According to PBEsol+D3(BJ), SnSSe [Ima2, no. 46] (Ima2 order with 57% unlike pairs) has a mean atomic volume of 27.4 Å³ per atom.